Calculated properties

Formula, Space group, Theory, Mass density [g/cm3], Energy relative to the most stable decomposition products [meV atom⁻¹]
WOF3, "P212121, no. 19", r²SCAN+U, 6.52, -19